Calculated properties

Q: What does r²SCAN+rVV10 give for hexagonal wurtzite Al₀.₆₇Sc₀.₃₃N with 4.17% anion-site P doping (stress-free, one quasi-random Al32Sc16P2N46 cell)?
A: The ECN of P is 4.6 and the average length of bonds to P is 2.374 Å.

Q: What does r²SCAN+rVV10 give for Sc- and P-codoped o-Hf₀.₅Zr₀.₅O₂ (Pca2₁), Sc at 3.12% and P at 3.12% of the cation sublattice (stress-free, one quasi-random Hf15Zr15ScPO64 cell)?
A: The ECN of P is 4.0, the average length of bonds to P is 1.568 Å, the ECN of O is 3.2 and the average length of bonds to O is 2.094 Å.